DFT results

r2SCAN on HSE06 geometries predicts that the point defect Cr_{Hf} in baddeleyite-type hafnia (charge 0, spin 1, about C1 symmetry, nucleus: Hf with 7 O at 2.03 to 2.24 Å, 3.09 Å from the atom with the most spin) (remark: hardly checked against measurements for such a metal; the isotropic part lacks core polarization) has an A_iso(¹⁷⁷Hf) of 15.0 MHz and a ¹⁷⁷Hf dipolar HFC A_dip (A∥ = A_iso + 2A_dip) of 0.65 MHz. DD-PBE0 on HSE06 geometries predicts that the point defect F_{O} in hafnon (hafnium silicate) (charge 0, spin 1/2, about Cs symmetry, nucleus: Hf with 8 O at 2.11 to 2.26 Å, 4.82 Å from the atom with the most spin) (remark: this charge is never the stable one; the isotropic part lacks core polarization) has an A_iso(¹⁷⁷Hf) of 18.1 MHz and a ¹⁷⁷Hf dipolar HFC A_dip (A∥ = A_iso + 2A_dip) of 1.22 MHz. r2SCAN on HSE06 geometries predicts that the point defect N_{O} in HfZrO4 (HZO) (Pc) (polar orthorhombic phase, Hf and Zr in alternate (001) planes, charge 0, spin 1/2, on the O site with 2 Hf and 1 Zr at a mean 2.11 Å, about C1 symmetry, nucleus: Hf with 6 O at 2.04 to 2.24 Å and 1 N at 2.18 Å, 2.18 Å from the atom with the most spin) (remark: this charge is never the stable one; the isotropic part lacks core polarization) has an A_iso(¹⁷⁷Hf) of -20.4 MHz and a ¹⁷⁷Hf dipolar HFC A_dip (A∥ = A_iso + 2A_dip) of -0.72 MHz.